Calculations on Ba4SrGa5Sn (P-6m2) with r²SCAN yield a number of 5s electrons per tin atom in filled states of 1.7, a centroid of the occupied Sn 5s PDOS (E_F = 0) of -6.47 eV, a number of 5p electrons per tin atom in filled states of 4.3 and a centroid of the occupied Sn 5p PDOS (E_F = 0) of -1.07 eV.
Calculations on LaScTaIr2 (I-4m2) with r²SCAN yield a rigidity modulus of 35.9 GPa, a Young modulus of 99.3 GPa, a Poisson coefficient of 0.38, a mass density of 11.6 g/cm^3, a modulus of hydrostatic compression of 140 GPa and an A^U of 0.37.